Calculated properties

formula	system	theory	remark	result
β-Si3N4(0001) slab terminated by 6.0 NH2 and 6.0 NH per square nanometer of surface	surface N atom (bonded to 2 H and Si, and to Hf of the adsorbate; donating an H bond to N; level with the adsorbate-free surface's top heavy atom; one of 2 alike) beside the adsorbed product of the step Hf-N-H* + TiCl4 → Hf-N-TiCl3* + HCl (earlier: HfCl4 binds at N-H and loses Cl as HCl, then NH3 replaces the grafted group's Cl with NH2, releasing HCl (three times)), at a coverage of 0.67/nm²	HSE06 ΔSCF on r2SCAN+rVV10 geometries	its lab check passed, but had no case like this; the product may have lower forms	N 1s BE (vs. E_vac of the adsorbate-free surface, one-point calibration to experiment) 402.26 eV; XPS chemical shift of N 1s from the substrate component 1.82 eV
aminated monoclinic HfO2(001) with 3.8 × 10¹⁴ cm⁻² bridging NH2 and 3.8 × 10¹⁴ cm⁻² bridging OH	N atom (in C8H25HfN4; bonded to H, 2 C and Hf; donating an H bond to O) of reacted Hf(NMe2)4 (turned into C8H25HfN4 (with H from the slab, on N and O)), at a coverage of 0.95/nm²	PBEsol ΔSCF on r2SCAN+rVV10 geometries	its lab check passed, but had no case like this; the surface is metastable, as it has a lower form; other products may be lower	N 1s BE (vs. E_vac of the adsorbate-free surface, one-point calibration to experiment) 403.97 eV
TiN(111) with a full NH adlayer extending the nitrogen sublattice	surface N atom (bonded to 2 H and 3 Ti; donating 2 H bonds to N; 0.2 Å above the adsorbate-free surface's top heavy atom) beside intact adsorbed CO, at a coverage of 1.08/nm²	r2SCAN ΔSCF on r2SCAN+rVV10 geometries	its lab check passed, but had no case like this; an idealized termination; a bond of the surface opens	binding energy of the N 1s photoemission line (zero at the Fermi level, calibrated using one measured line) 398.44 eV; XPS chemical shift of N 1s from the substrate component 1.22 eV; initial-state contribution to the N 1s core-level shift relative to the substrate peak 0.00 eV; final-state contribution to the N 1s core-level shift relative to the substrate peak 1.22 eV